Computed values

formula	space group	case	method	remark	result
BaLa3	P4/mmm	(110) surface, 13.1 Å film	DFT (PBEsol)	-	E_vac − EF 2.68 eV
chromium nitride (Cr3N2)	-	(0001) slab, thickness ≈ 7 Å, C substituted for the outermost N	TM	-	D(E) averaged from about 0.2 eV below to about 0.2 eV above EF 0.980 states/eV per atom
Pb6Sn4S6TeSe3	Cm	-	HSE06 hybrid DFT	doubtful: it includes the strain energy of another functional's geometry	energy relative to the composition-weighted average of Pb3Sn2S3Se2 and Pb3Sn2S3Te2 in their R3m forms 3.303 meV atom⁻¹
half-Heusler MgLiN(110)	-	5.3-Å-thick slab	TASK	-	CBM depth below vacuum 1.50 eV
Pb3SnSe2Te2	Imm2	-	r2SCAN meta-GGA	doubtful: the cell and its end members may not have kept one structure	energy relative to the composition-weighted average of Pb2SeTe and Sn2SeTe in their I41/amd forms 3.357 meV atom⁻¹
SrMgIn2Al intermetallic	I-4m2	neutral Al vacancy, 25 atoms per supercell, pure elements as reference	DFT (PBEsol)	-	E_f 1.32 eV
CsCo3O6	C2/m	(100) surface, 9.4 Å film	r2SCAN meta-GGA	-	CBM depth below vacuum 5.46 eV
TiSi3C4	P3m1	vanadium substituting for Ti (site 1 of 2), 25% V doping	LAK	-	total magnetization of the cell 1 Bohr magnetons; maximum spin magnetic moment on a single atom 0.799 Bohr magnetons
sodium lead iridium hydride (NaPbIrH6)	F-43m	Ni substituting for Ir, 1 in every 4 substituted	r2SCAN meta-GGA	-	a-axis lattice constant 7.395 angstrom; mean dopant–neighbour distance over the 6 closest atoms 1.557 angstrom; volumetric strain based on volume per atom -1.446 %
Ta8Pd intermetallic	-	(100) slab, ≈10-Å-thick layer	HSE06 hybrid DFT	-	E_vac − EF 3.77 eV
CrPd2Au6 intermetallic	C2/m	(100) facet, 11.5-Å-thick slab	HSE06 hybrid DFT	not the ground state	calculated band gap Eg 0.00 eV
Ta4Rh intermetallic	-	(110) slab, parent-cubic {310} orientation, with a thickness of about 10 Å	HSE06 hybrid DFT	-	calculated band gap Eg 0.00 eV
Ti7C2N5	R-3m	-	DFT (PBEsol)	-	D(E) averaged from about 0.4 eV below to about 0.4 eV above EF 0.354 states/eV per atom
Hf3ZrC2Te2	P3m1	neutral N interstitial, 32-atom cell	DFT (PBEsol)	-	D(E) averaged from about 0.4 eV below to about 0.4 eV above EF 0.261 states/eV per atom
yttrium platinum arsenide (YPt3As)	I4mm	(100) facet, 10.0-Å-thick slab	HISS	-	calculated band gap Eg 0.00 eV
Mg4AgIn5 intermetallic	P4/mmm	-	PET-MAD-S 1.6 (machine-learned potential)	-	V/N 21.9 A^3/atom